(101) surface of α-cristobalite SiO₂ with 4.9 Q³ silanols/nm², band of the bend of OH bonded to Si (mixed with the Si-O stretch of OH bonded to Si; motion of the slab's own bonds; the lower in wavenumber of 2 such; 4 modes per cell) at the reacting site before the step O-MoOCl3* + NH3 → O-MoOCl2(NH2)* + HCl (earlier: MoOCl4 binds at O-H and loses Cl as HCl), 1.6 nm² surface cell by PBEsol (remark: not checked against measurements) → integrated IR absorption intensity per cell, polarised along the surface normal 110 km/mol